First-principles data

Crystal & Method & Remark & Result \\
\hline
the gas-phase reaction SnMe3(NHMe) → SnHMe3 + HN=CH2 & ωB97M(2)//PBE0-D3(BJ) & not checked against measurements & ΔH^‡(298 K), single step 259.7 kJ mol⁻¹ \\
bimolecular gas-phase exchange RhCl(CO)2 + SiH2I2 → RhI(CO)2 + SiH2ClI & PBE0-D3(BJ)//ωB97X-D3(BJ) & not checked against measurements; the saddle lies below the separated products & enthalpic barrier at 298 K from infinitely separated reactants along the singlet reaction path -68.1 kJ mol⁻¹ \\
gas-phase reaction Al(vinyl)Cl2 → AlHCl2 + C2H2 & PBE0-D3(BJ) & not checked against measurements; the saddle lies below the separated products & ΔH^‡(298 K), single step 208.3 kJ mol⁻¹; entropy of activation at 298 K and 1 bar (one step) -7 J/(mol K) \\
gas-phase oxidative addition Rh(MeCp) + HI → RhH(MeCp)I & PW6B95-D3(BJ)//ωB97X-D3(BJ) & the same calculation in ωB97M-V missed its lab check on activation energies & enthalpic barrier at 298 K from infinitely separated reactants along the triplet reaction path -67.5 kJ mol⁻¹ \\